First-principles data

Calculations on Al on Ga's site next to Ca on Ga's site in wurtzite GaN (P63mc) (charge +1, spin 1, about C1 symmetry, nucleus: Ca with 4 N at 2.19 to 2.27 Å, part of the defect, 2.27 Å from the atom with the most spin) with PBEsol on HSE06 geometries (remark: the isotropic part lacks core polarization) yield a ⁴³Ca Fermi contact coupling of 3.81 MHz and an anisotropic ⁴³Ca hyperfine constant b (A∥ = a + 2b) of 1.88 MHz.